Computed values

[r2SCAN+D4] C10H4Br2N4S4 (P21/c), at 3 GPa: computed band-gap energy = 1.34 eV
[PBEsol] Fe3Ag5CoNi (Pm): avg. NN distance at the Ag site (12 neighbors) = 2.705 Å
[PBEsol] Fe5Co2Pt (R3m), +1.5% biaxial strain in the (0001) plane: ε⊥ (normal to the (0001) plane) = -0.901 %
[r²SCAN] MnZn4Cd2 (I4/mmm) (remark: not the ground state): K0 = 67 GPa
[PBEsol] ZrSi5C6 (P-4m2) (remark: doubtful: the cell is unstable against strain in DFT): second-order elastic constant C11 = 436.5 GPa, second-order elastic constant C12 = 32.36 GPa, second-order elastic constant C13 = 133.1 GPa, second-order elastic constant C33 = 350.3 GPa, second-order elastic constant C44 = -211.2 GPa
[PBEsol+SOC] IrRu4Ag (P3m1): computed band-gap energy = 0.00 eV
[rSCAN] CuAsSeTe (R-3m): computed band-gap energy = 0.30 eV
[vdW-DF3-opt2] Cs4CdAs2 (R-3m): average electron effective mass = 0.26 m_0
[r²SCAN] Cs2ZnCl3F2 (Amm2): lattice constant a = 4.296 Å, unit-cell parameter b = 9.436 Å, cell length c = 10.76 Å, crystal density = 3.620 g/cm3, mean nearest-neighbor separation = 2.397 Å, shortest Zn–neighbor distance in the first coordination shell = 1.934 Å
[r²SCAN] BGa3Al3Sb7 (R3m): E_f = -0.07 eV atom⁻¹
[v2-sregTM] FeCo3Pd4Ni6 (Pm): magnetization M = 0.99 μB/atom
[PBEsol] Co5PtCu (I4mm), [110]–[001] shear strain: +2.25%: density of states within about 0.2 eV of the Fermi energy = 1.023 states/eV per atom, spin polarisation in the vicinity of the Fermi level = -65.66 %, maximum spin magnetic moment on a single atom = 1.724 μ_B, E(ε) − E(0) = 2.775 meV per atom, shear stress τ = 3.492 GPa
[rVV10] C17H13F3O5S (P-1): lattice constant a = 8.229 Å, unit-cell parameter b = 9.263 Å, cell length c = 11.06 Å, crystal density = 1.628 g/cm3, mean nearest-neighbor separation = 1.222 Å, shortest S–neighbor distance in the first coordination shell = 1.441 Å
[mBEEF] CrBi3Se6S2 (C2/m) (remark: doubtful: it includes the strain energy of another functional's geometry): E_f = -0.15 eV atom⁻¹
[r2SCAN+D4] C7H4Cl2O (P2_1), +3% biaxial (001) strain at constant perpendicular cell length (remark: doubtful): mh* (harmonic average over directions) = 3.582 m_0
[HSE06] V4O9 (Pnma), +1.5% uniaxial strain along [010], other dimensions held (remark: doubtful: the run may have ended in a false, metastable or unconverged electronic or spin state): density of states within about 0.4 eV of the Fermi energy = 0.057 states/eV per atom, spin polarisation in the vicinity of the Fermi level = 100 %, maximum spin magnetic moment on a single atom = 1.107 μ_B